Calculations on a free-standing 2D crystal of TaS2 with r2SCAN+rVV10 yield a work function of 5.13 eV.